Calculated properties

| crystal | symmetry | theory | remark | alloy formation enthalpy from the Pmn21 parent compounds RbIO₃ and KIO₃ [meV per atom] |
|---|---|---|---|---|
| KRbI₂O₆ | Pm | MACE-MPA-0 (machine-learned potential) | doubtful: the cell and its end members may not have kept one structure | 1.801 |